[DFT-HSE06] InBiS₂, (100) surface slab, slab thickness of about 12 Å, surface indexed in the ordered cell: DOS within ~0.2 eV of EF = 0.082 states/eV per atom
[HISS] LaNiRuGe₂ (I4̄m2): theoretical band gap Eg = 0.00 eV
[rev-vdW-DF2] HfPdNiAl (P3̄m1), neutral interstitial Al, 32 atoms/cell: DOS within ~0.4 eV of EF = 0.509 states/eV per atom
[DFT (LDA)] CaMgGe(100) surface (Pnma), 7.4 Å thin film (remark: doubtful: it includes the strain energy of another functional's geometry): surface energy per unit area = 1.06 J/m²
[HISS] Cu3Ga (Pm-3m): DOS within ~0.4 eV of EF = 0.223 states/eV per atom
[DFT (LDA)] VNiGa₂(110) surface (P4/mmm), 7.7 Å thin film (remark: doubtful: it includes the strain energy of another functional's geometry): surface energy per unit area = 1.82 J/m²
[M11-L] Sc₂VAsO₈ (I4̄m2): median of the optical transition energies = 7.489 eV
[DFT-HSE06] Mn₂Pd₄InSn (R3̄m), neutral vacancy on the In sublattice, 32 atoms/cell: DOS within ~0.4 eV of EF = 0.331 states/eV per atom, spin polarization near EF = -6.07 %, maximum atom-resolved spin moment = 4.493 μ_B
[DFT-HSE06] tetragonal Nb₄N₃: DOS within ~0.4 eV of EF = 0.303 states/eV per atom
[CHGNet 0.3.0 (machine-learned potential)] EuCoO₃ (Pnma): volume per atom = 11.4 Å³ per atom
[DD-r2SCANH] ordered Ga₀.₆₂₅Al₀.₃₇₅Te₀.₃₇₅Se₀.₆₂₅ (P3m1), Fe dopant on a Ga site (site 4 of 5), 1/15 substitution (remark: doubtful): theoretical largest gap near EF = 0.647 eV
[PET-MAD-S 1.6 (machine-learned potential)] LaO₃(001) surface (Cmcm), 6.2 Å thin film: surface energy per unit area = 0.79 J/m²
[optPBE-vdW] ordered Sc₀.₄In₀.₂Al₀.₄N(010) surface (Imm2), 8.8 Å thin film: E_vac − E_CBM = 2.78 eV
[HSEsol] WMoIrAg(001) surface (Pmma), 9.8 Å thin film (remark: doubtful: it includes the strain energy of another functional's geometry): surface energy per unit area = 3.29 J/m²
[DFT (LDA)] SrScCuTe₃(010) surface (P2₁/m), 4.2 Å thin film: theoretical lowest direct band-gap energy E_dir = 1.779 eV
[DFT-HSE06] ScAuOSe (P2₁), neutral vacancy on the O sublattice (site 1 of 2), 32 atoms/cell: theoretical ε(lowest unoccupied) − ε(highest occupied) = 1.163 eV
[DFT-HSE06] Pt5ZnAs (P4/mmm), P substituting for As, 1 in 4: DOS within ~0.4 eV of EF = 0.330 states/eV per atom
[optPBE-vdW] Cs₃MnO₃ (P1), Ba dopant on a Cs site (5-fold site), 1/12 substitution (remark: doubtful: it includes the strain energy of another functional's geometry): energy of substitution = -0.72 eV
[DFT-HSE06] ordered In₀.₈₇₅Ga₀.₁₂₅S (Pm) (remark: doubtful: it includes the strain energy of another functional's geometry): E_f = -0.61 eV per atom
[rVV10] InSbS (C2/m): hole eff. mass (directional harmonic avg.) = 0.427 m_e, Voigt–Reuss–Hill shear modulus = 9.82 GPa, VRH Young's modulus = 25.22 GPa, polycrystalline Poisson's ratio ν (Hill average) = 0.285
[HISS+SOC] lutetium orthoniobate(001) surface (C2/m), 20.2 Å thin film (remark: doubtful: it includes the strain energy of another functional's geometry): surface energy per unit area = 1.13 J/m²
[vdW-DF-cx] Hf2O (Pnnm), (001) surface, 7.9 Å film (remark: doubtful: it includes the strain energy of another functional's geometry): surface energy per unit area = 2.29 J/m²
[PBEsol+DMFT] Ti5CuSb2 (I4/mcm): largest persistent d-electron local moment in the paramagnet = 0.283 μ_B, largest unscreened (instantaneous) d-shell local moment = 1.704 μ_B
[DFT-HSE06] Sc₃HfTiN₄ (C2/m): E_f = -1.76 eV per atom
[DFT-HSE06] Sc₅In₂Al (I4/mmm) (remark: doubtful: it includes the strain energy of another functional's geometry): E_f = -0.37 eV per atom
[DFT-PBEsol] Ca2LaSe3 (P-3m1), neutral B interstitial, 24-atom cell, from the pure elements: formation enthalpy = 3.28 eV
[M06-2X] Sc₄C₃ (I4̄3d), Fe dopant on a Sc site, 1/16 substitution (remark: doubtful: the moment doesn't fit the electron count, so bands are partly filled on this k-mesh): theoretical largest gap near EF = 0.989 eV, theoretical ε(lowest unoccupied) − ε(highest occupied) = 0.000 eV, net spin magnetization integrated over the cell = 3.25 μ_B, maximum atom-resolved spin moment = 3.165 μ_B
[HSE06+D3] HfPt₃Se₈ (C2/m), atomically thin sheet, 1L: average nearest-neighbour interatomic distance = 2.514 angstrom, out-of-plane distance between the outermost atoms = 3.147 angstrom, a-axis length = 3.695 angstrom, lattice parameter b = 12.47 angstrom
[DFT-r2SCAN] Ga₆PAs₅(100) surface (C2), 6.0 Å thin film: E_vac − E_CBM = 4.78 eV
[DFT-PBEsol] Ca₂Cu₄ZnSi₃ (P4̄m2), neutral vacancy on the Si sublattice (4-fold site), 30 atoms/cell: DOS within ~0.4 eV of EF = 0.431 states/eV per atom
[MS-PBEl] RbYIn₂I₆ (R3): E_f = -1.11 eV per atom
[DFT-r2SCAN] VIrRhCo (P2/m): bulk elastic modulus = 298 GPa